Computed values

r2SCAN meta-GGA run on K2AuAs (Cmcm) finished: calculated band gap = 1.23 eV
GW (G0W0@r2SCAN) run on Zn32O16TeS15 (I-4), start: r²SCAN finished: calculated band gap = 2.53 eV
DD-r2SCANH with spin-orbit coupling run on cubic KTaO3 finished: calculated band gap = 4.11 eV; vs observed: band gap = 3.57 eV (cubic perovskite, electroreflectance)
r2SCAN meta-GGA run on wurtzite GaN, without spin polarization finished: calculated band gap = 2.35 eV; vs observed: GaN (wurtzite, P63mc): band gap = 3.4 eV (at Γ)
r2SCAN+rVV10 run on Zr3Pd4 (R-3) finished: calculated band gap = 0.00 eV
r2SCANh run on Mg8Zn7SnSi16As32 (I-4) finished: calculated band gap = 0.34 eV
r2SCAN meta-GGA run on NpNi4Pt (F-43m) finished: calculated band gap = 0.00 eV
r2SCAN meta-GGA run on Hf3C2O (C2/m) finished: calculated band gap = 0.00 eV